| formula | symmetry | method | formation energy [eV/atom] |
|---|---|---|---|
| monoclinic Li2MgAs2 (lithium magnesium arsenide) | C2/m, No. 12 | r²SCAN+rVV10 | -0.66 |
| trigonal Mo3Ge2 (molybdenum germanide) | P321, No. 150 | DFT (r2SCAN) | 0.02 |
| monoclinic Y-Zn-Ga-Bi compound YZn3GaBi4 | Pm, No. 6 | r²SCAN+rVV10 | -0.21 |
| trigonal CuGaSi2 (copper gallium silicide) | P-3m1, No. 164 | DFT (r2SCAN) | 0.00 |
| orthorhombic ordered Sr0.5Ca1.5PbSnPo3Te | Fmmm, No. 69 | DFT (r2SCAN) | -1.00 |
| monoclinic Mn2Au2O5 (manganese gold oxide) | P2/m, No. 10 | r²SCAN+U | -1.23 |
| orthorhombic VFe2B4 (vanadium iron boride) | Immm, No. 71 | DFT (r2SCAN) | -0.48 |
| tetragonal Y-Pt-Bi compound Y5Pt2Bi | I4/mcm, No. 140 | DFT (r2SCAN) | -1.02 |
| orthorhombic Ba-Hf-Al compound BaHfAl | Pmmm, No. 47 | DFT (r2SCAN) | -0.24 |
| triclinic MgSiO2(CO3) | P1, No. 1 | r²SCAN+rVV10 | -2.51 |
| LTO La2NiO4 | - | r²SCAN+U | -3.04 |
| triclinic SrCuS2O6 | P-1, No. 2 | DFT (r2SCAN) | -1.83 |